Calculated properties

ZrTaC2 (space group P4/mmm)
functional: PBE
density of states within about 0.2 eV of the Fermi energy: 0.287 states/eV per atom
mean carrier speed at the Fermi energy: 7.471 10⁵ m/s

ordered Hg0.125Zn0.875S0.75Se0.25 (space group Cm)
functional: r2SCAN
remark: doubtful: it includes the strain energy of another functional's geometry
heat of formation: -0.8 eV/atom

ZnVAs (space group C2)
functional: r2SCAN
density of states within about 0.2 eV of the Fermi energy: 0.717 states/eV per atom

Ba2FeNbO6 (BFN) (space group P4/mmm), +0.75% biaxial strain in the (001) plane
functional: MACE-MPA-0 (machine-learned potential)
atomic volume: 14 A^3/atom